Crystal	System	Functional	Remark	C_Q(¹⁷O) [MHz]	ηQ
underdense amorphous InGaZnO4 of density 5.24 g/cm³	O atom (bonded to 2 Ga and 1 Zn; 2.56 Å from the defect) at an O vacancy holding one H (charge -1; as H on metal; the missing O was bonded to 1 Ga and 2 Zn; nearest metals Zn at 1.3 Å, Zn at 1.6 Å, Ga at 1.7 Å, In at 3.1 Å and Zn at 3.5 Å)	r²SCAN	such values missed their lab check; a learned potential made the glass; metals trap two of the electrons, and in HSE06 such forms are almost never as stable as charge +1	5.39	0.58